r2SCAN+rVV10 predicts that the Co(10-10)/1L-SnS junction (remark: the sheet didn't stay whole) has a Wad (unrelaxed) of 2.187 J m-2, an equilibrium interlayer distance deq of 1.718 Å, a contact work function of 4.834 eV and a sheet-induced vacuum level shift of -0.949 eV.

r2SCAN+rVV10 gives monolayer PtSe2 on Ru(10-10) (remark: the sheet didn't stay whole) a Wad (unrelaxed) of 2.453 J m-2, an equilibrium interlayer distance deq of 1.879 Å, a contact work function of 4.830 eV and a sheet-induced vacuum level shift of 0.315 eV.

r2SCAN+rVV10 predicts that the Hf(10-10)/1L-SnO junction (remark: the sheet didn't stay whole) has a Wad (unrelaxed) of 3.552 J m-2, an equilibrium interlayer distance deq of 2.039 Å, a contact work function of 3.985 eV and a sheet-induced vacuum level shift of -0.145 eV.

r2SCAN+rVV10 gives the Co(10-10)/1L-HfS2 junction a Wad (unrelaxed) of 1.410 J m-2, an equilibrium interlayer distance deq of 1.701 Å, a contact work function of 4.838 eV and a sheet-induced vacuum level shift of 0.149 eV.

r2SCAN+rVV10 gives the Au(100)/1L-MoSSe (S side down) junction a Wad (unrelaxed) of 0.753 J m-2, an equilibrium interlayer distance deq of 2.634 Å, a contact work function of 5.184 eV and a sheet-induced vacuum level shift of -0.959 eV.

r2SCAN+rVV10 gives the Pt(111)/1L-HfS2 junction (remark: the sheet didn't stay whole) a Wad (unrelaxed) of 1.623 J m-2, an equilibrium interlayer distance deq of 2.26 Å, a contact work function of 5.850 eV and a sheet-induced vacuum level shift of -0.385 eV.

r2SCAN+rVV10 predicts that the Ti2CCl2/1L-GeSe junction has a Wad (unrelaxed) of 0.271 J m-2, an equilibrium interlayer distance deq of 3.402 Å, a contact work function of 4.562 eV and a sheet-induced vacuum level shift of 0.086 eV.

r2SCAN+rVV10 predicts that the Pd(111)/1L-arsenene junction has a Wad (unrelaxed) of 2.025 J m-2, an equilibrium interlayer distance deq of 2.165 Å, a contact work function of 5.361 eV and a sheet-induced vacuum level shift of -0.610 eV.

r2SCAN+rVV10 predicts that the Ag(111)/1L-ZrSe2 junction has a Wad (unrelaxed) of 0.817 J m-2, an equilibrium interlayer distance deq of 2.613 Å, a contact work function of 4.516 eV and a sheet-induced vacuum level shift of 0.490 eV.

r2SCAN+rVV10 gives the TaC(100)/1L-Bi2Te3 junction a Wad (unrelaxed) of 0.661 J m-2, an equilibrium interlayer distance deq of 3.044 Å, a contact work function of 3.643 eV and a sheet-induced vacuum level shift of 0.514 eV.

r2SCAN+rVV10 predicts that the Ni(100)/1L-ZrSe2 junction has a Wad (unrelaxed) of 1.459 J m-2, an equilibrium interlayer distance deq of 2.069 Å, a contact work function of 5.109 eV and a sheet-induced vacuum level shift of -0.061 eV.

r2SCAN+rVV10 predicts that the RuAl(110)/1L-α-In2Se3 (tetrahedral In down) junction (remark: the sheet didn't stay whole) has a Wad (unrelaxed) of 2.957 J m-2, an equilibrium interlayer distance deq of 2.129 Å, a contact work function of 4.829 eV and a sheet-induced vacuum level shift of 0.310 eV.